Computed values

[PBEsol ΔSCF on r2SCAN+rVV10 geometries] bare W(110), surface W atom (bonded to 10 W, and to N and Ta of the adsorbate; 0.2 Å above the adsorbate-free surface's top heavy atom) beside the adsorbed product of the step Ta(NMe2)5 → Ta(NMe2)4* + NMe2*, coverage 0.88 per nm² (remark: its lab check passed, but had no case like this; the product may have lower forms): W 4f7/2 core-level binding energy (CLBE, Fermi-level reference, aligned to one measured peak) = 31.21 eV, W 4f7/2 chemical shift referenced to the substrate's own W 4f7/2 line = -0.18 eV